Calculated properties

Formula  Symmetry  Case  Theory  Result
CaBi₂O₇B₂  Pnma  point defect Si_{B}  the study of a defect in HSE06 (with r2SCAN+rVV10's lattice and size correction)  EA − E_VBM of the defect (HSE06) 3.42 eV; deepest defect level from the nearest band edge (HSE06) 1.03 eV; HSE06 dopant donor ionization energy EC − ED 1.03 eV
LaAlN2  I-42d  -  the study of doping limits (r2SCAN, against HSE06's band edges)  n-type pinning energy below the CBM 1.33 eV
Lu₂NaCsTe₄  P6₃/mmc  -  r2SCAN+rVV10  shear modulus of elasticity 21 GPa; Young's modulus E 53 GPa
AlBeMgAgTe₄  I-4  -  r2SCAN+rVV10  crystal density 4.90 g/cm³; decomposition energy (negative if stable) 18 meV per atom; cohesive energy Ec 3.38 eV/atom
Ni₃Mg₁₀O₁₆  C2/m  -  HSE06  ΔHf -2.2 eV/atom
Al₁₆Ga₁₅Ge₂As₃₁  R3m  (10-17) slab  r2SCAN  specific surface energy 1.1 J m⁻²
indium arsenate  Pbcn  -  r2SCAN+rVV10  V/N 11 Å3/atom
HfBeTe  Cmcm  -  r2SCAN+rVV10  incompressibility 53 GPa
AlMn₄B₄  Immm  -  r2SCAN  shear modulus of elasticity 153 GPa; Young's modulus E 346 GPa
Na2Be5O6  P-4m2  -  a fit to the RPA's screening (on r2SCAN's bands)  range-separation parameter μ 1.45 Å⁻¹
cubic perovskite cesium tin chloride  -  -  r2SCAN  net magnetic moment μ 0.0 μB/atom
Ga₇Co₈Ge₅  P3m1  -  r2SCAN  shear modulus of elasticity 72 GPa; Young's modulus E 185 GPa